compound & case & functional & remark & result \\
\hline
amorphous-phase InGaZnO4 & O atom (bonded to 1 In and 2 Ga; 2.72 Å from the defect) at an O vacancy (charge +2; the missing O was bonded to 2 In and 1 Ga; nearest metals Ga at 2.1 Å, In at 2.5 Å, In at 2.5 Å, Ga at 2.6 Å and Ga at 3.3 Å) & DFT (r2SCAN) & such values missed their lab check; a learned potential made the glass & quadrupole coupling C_Q of ¹⁷O 5.31 MHz; field-gradient asymmetry η 0.38 \\
Al2O3 (amorphous, 7.2 surface OH per nm²) & surface Al atom (bonded to 5 O, and to Cl of the adsorbate; 1.9 Å below the adsorbate-free surface's top heavy atom) beside intact adsorbed InCl3, coverage 0.90 per nm² & r²SCAN ΔSCF on r²SCAN+rVV10 geometries & its lab check passed, but had no case like this; one small patch, and a learned potential made the glass; the surface is metastable, as it has a lower form; a bond of the surface opens & core-level Al 2p3/2 binding-energy shift (relative to the substrate's own line) 0.65 eV; initial-state part of the Al 2p3/2 shift (relative to the substrate's own line) 0.69 eV; final-state (screening) part of the Al 2p3/2 shift (relative to the substrate's own line) -0.04 eV \\
vitreous ZrO2 & one Ar atom, at one cell's bottleneck, in a ring of 5 Zr and 5 O atoms, centred 0.95 Å from the nearest atom of the undisturbed glass, closest contact Ar to O 2.41 Å & r²SCAN+rVV10 & not checked against measurements; a learned potential made the glass; bonds of the glass change; a lower path may be missing & barrier to permeation (highest point of the easiest path through the glass, relative to the free gas) 5.13 eV; barrier to diffusion (highest point of the easiest path through the glass, relative to the lowest site) 4.01 eV; zero-point correction to the barrier to permeation 0.03 eV \\
wurtzite AlN with Zn on 16.7% of the cation sites and Zr on 16.7% of the cation sites & (0001) film at +2% biaxial strain, one quasi-random Al32Zn8Zr8N48 cell & DFT (PBEsol) & not checked against measurements & longitudinal sound speed along c at open circuit 7.86 km/s \\
oxygen interstitial near the heterointerface of an amorphous HfO2 film on amorphous In3GaZn2O8 & 0.9 Å into the amorphous HfO2 from interface 1, bonded to 2 Hf + 1 O at charge +1, bonded to 1 Hf + 1 In + 1 Zn at charge -2 & hybrid DFT (HSE06) & one site in one model; this method missed its lab check & isotropic O-17 hyperfine coupling of the atom with the most spin (charge state -1) -46.2 MHz \\
Ge(110) surface with Cl termination & reaction GeH4(g) + Cl* → H* + GeH3Cl(g) (exchange with a surface group; the two bonds swap partners) at a surface Ge atom, 1.36 nm² cell & HSE06-D3(BJ)//r²SCAN+rVV10 & not checked against measurements; includes the strain of a crowded layer & activation barrier (from the adsorbed state) 1.90 eV; transition-state energy (relative to the separated reactants) 1.71 eV; reverse barrier (from the adsorbed products) 0.90 eV \\
HfO2(-111) (monoclinic, hydroxylated, 2.3 terminal OH nm⁻² + 2.3 bridging OH nm⁻²) & C atom (bonded to 2 H and 2 C; one of 2 alike) of intact adsorbed BuSH, coverage 0.76 per nm² & HSE06 ΔSCF on r²SCAN+rVV10 geometries & its lab check passed, but had no case like this & core-level C 1s binding energy (from the vacuum level of the adsorbate-free surface, calibrated to one measured line) 289.93 eV \\
reaction Ir(EtCp)(chd)* → Ir(EtCp)* + chd* on Ir(211) & chd: 1,3-cyclohexadiene & RPBE//rev-vdW-DF2 & this method puts whole depositions too far uphill & reaction energy (each species adsorbed separately) -1.82 eV \\
aqueous reaction of water with the SiCN model cluster Si(NH2)3-NHSi(CH3)3 that breaks the Si–N bond & 3 further explicit waters, in pure water, associative path & PBE0-D3(BJ)/SMD//B3LYP-D4 & this method missed its lab check; ωB97M-V's Si-N barriers are far below those from measured etch rates & Gibbs energy barrier at 25 °C (largest rise from the reactants or any minimum reached first) 72.9 kJ/mol; log10 of the Eyring rate per bond in s⁻¹ (25 °C, in pure water) 0.0 \\
insertion reaction SiBr4 + SiH2 → SiH2BrSiBr3 in the gas phase & - & ωB97X-D3(BJ) & - & Hirshfeld charge on the less positive Si at the reaction site in the product 0.19 e; Hirshfeld charge on the more positive Si at the reaction site in the product 0.22 e \\
a 5-layer stack of WS2 in AbA BaB AcA CbC BcB stacking & sites lettered from the bottom, anions in capitals & rev-vdW-DF2 with spin-orbit coupling & not checked against measurements & mean electrostatic potential at layer 2's atoms minus layer 1's (from the bottom) 8.3 mV; mean electrostatic potential at layer 3's atoms minus layer 2's (from the bottom) -59.9 mV; mean electrostatic potential at layer 4's atoms minus layer 3's (from the bottom) -61.0 mV; mean electrostatic potential at layer 5's atoms minus layer 4's (from the bottom) -9.1 mV \\
single Mg atom on free-standing graphene with a divacancy whose rim is decorated with one H on each of its 4 atoms & - & r²SCAN+rVV10 & not checked against measurements & barrier to pass through the sheet from where it lands 1.44 eV \\
amorphous Si3N4 with 4.3 NH2 and 4.3 NH per nm² & Ru atom (bonded to 4 O, and to N of the surface) of intact adsorbed RuO4, coverage 0.86 per nm² & r²SCAN+rVV10 & one small patch, and a learned potential made the glass; the surface is metastable, as it has a lower form; a bond of the surface opens & shortest bond length Ru-O 1.70 Å; longest bond length Ru-O 1.96 Å; bond length Ru-N (to the surface) 2.36 Å; height above the adsorbate-free surface's top heavy atom 0.3 Å \\
P occupying Sc sites at the coincidence-lattice interface of Al3Sc(111) against Ti-terminated TiN(111) & substituting for Sc 3.0 Å from the interface plane, one solute atom per 0.87 nm², matched at 1:4 surface cells, rotated by 0°, TiN strained by -3.4% and -3.4% & DFT (r2SCAN) & not checked against measurements; an idealized interface, with no sites tried inside the TiN; the solute relaxes over 1 Å off that site & segregation energy from a substitutional site in bulk Al3Sc (negative if bound) -0.16 eV \\
gas-phase reaction IrHCl2 → IrCl + HCl & - & CCSD(T)//PBE0-D3(BJ) & not checked against measurements; spin-orbit coupling is treated only roughly; the program warned about an electronic state & reaction enthalpy at 298 K 210.0 kJ/mol \\
gas-phase reaction AlH2(CH2CHCH2) → AlH2 + CH2CHCH2 & - & CCSD(T)//PBE0-D3(BJ) & not checked against measurements; the program warned about an electronic state & reaction enthalpy at 298 K 289.7 kJ/mol \\